DFT results

We ran WC on MgGa<sub>2</sub>Se<sub>2</sub>S<sub>2</sub> (space group C2, no. 5) (remark: doubtful) and found that its hole effective mass (harmonic mean over directions) is 0.844 mₑ.
We ran BEEF-vdW on Cs2BaClI3 (space group Immm) (remark: doubtful) and found that its hole effective mass (harmonic mean over directions) is 2.426 mₑ.
When Mg<sub>2</sub>Zn<sub>2</sub>SiGeO<sub>8</sub> (space group Cm, no. 8) (under an applied pressure of 12 GPa) is calculated with TPSS, the hole effective mass (harmonic mean over directions) is 1.679 mₑ.
We ran DFT (r2SCAN) on ZnN<sub>6</sub> (space group C2, no. 5) (under an applied pressure of 6 GPa) (remark: doubtful) and found that its hole effective mass (harmonic mean over directions) is 1.435 mₑ.
When BaGa2Se4 (space group Cccm) (+0.75% biaxial strain in the (010) plane) is calculated with DFT (LDA), the hole effective mass (harmonic mean over directions) is 0.570 mₑ.
When Ag<sub>2</sub>SnWO<sub>6</sub> (space group R3, no. 146) is calculated with DFT (r2SCAN) (remark: doubtful), the hole effective mass (harmonic mean over directions) is 2.581 mₑ.
When HfZr3O8 (space group P1) (+0.75% biaxial strain in the (001) plane) is calculated with DFT (PBEsol), the hole effective mass (harmonic mean over directions) is 1.833 mₑ, the energy difference ΔE with respect to the unstrained lattice is 1.452 meV atom⁻¹ and the direction-averaged in-plane stress σ<sub>ip</sub> (positive for tension) is 3.127 GPa.
When krypton (space group P6<sub>3</sub>/mmc, no. 194) (+2% uniaxial deformation along [1-100]) is calculated with DFT (LDA) (remark: doubtful), the hole effective mass (harmonic mean over directions) is 1.502 mₑ.
We ran DFT (r2SCAN) on SrTlO<sub>6</sub>I (space group P312, no. 149) (remark: doubtful: two programs disagree under PBEsol) and found that its hole effective mass (harmonic mean over directions) is 5.711 mₑ.
When rubidium calcium hydride (space group Pm-3m, no. 221) (under biaxial strain of +2.4% in the (001) plane, other dimensions fixed) is calculated with TPSS (remark: doubtful), the hole effective mass (harmonic mean over directions) is 2.064 mₑ.
We ran AM05 on In<sub>2</sub>Sb<sub>4</sub>O<sub>8</sub>BrCl (space group I4/mmm, no. 139) and found that its hole effective mass (harmonic mean over directions) is 0.687 mₑ.
We ran HSEsol on calcium thioaluminate (space group I422, no. 97) (remark: doubtful) and found that its hole effective mass (harmonic mean over directions) is 1.020 mₑ.
We ran r²SCAN+rVV10 on BeMg<sub>7</sub>S<sub>6</sub>Se<sub>2</sub> (space group P3m1, no. 156) and found that its hole effective mass (harmonic mean over directions) is 0.722 mₑ.
We ran DFT (LDA) on Ga<sub>2</sub>AlPS<sub>3</sub> (space group Cm, no. 8) (remark: doubtful) and found that its hole effective mass (harmonic mean over directions) is 0.801 mₑ.
We ran MGGAC on Sr<sub>2</sub>GeO<sub>2</sub>Te<sub>2</sub> (space group C2/m, no. 12) (under an applied pressure of 6 GPa) and found that its hole effective mass (harmonic mean over directions) is 0.389 mₑ.
We ran rev-vdW-DF2 on PdSiSe<sub>3</sub> (space group C2/m, no. 12) and found that its hole effective mass (harmonic mean over directions) is 1.361 mₑ.